DFT results

| formula | symmetry | system | method | theoretical band gap [eV] |
|---|---|---|---|---|
| tetragonal K2HfCl4Br2 | #87 | lattice parameters set to Rb2HfCl4Br2 values | TM | 3.8 |
| hexagonal MgMo4AlC2 | #187 | - | r2SCAN+SOC | 0.0 |
| monoclinic LaIn2SbTe6 | #6 | - | r2SCAN+rVV10 | 0.9 |
| Ga5PN2Sb2 | R3m | - | HSE06 | 0.0 |
| monoclinic MoF3 (molybdenum trifluoride) | #12 | - | LC-ωPBE | 5.9 |
| orthorhombic Cs2ZnSi | #63 | - | AM05 | 0.6 |
| cubic TiAgCu4 | #216 | +3% shear deformation between [001] and [110] | TM | 0.0 |
| trigonal Zn2Cd4SeTe5 | #156 | - | revPBE0 | 2.0 |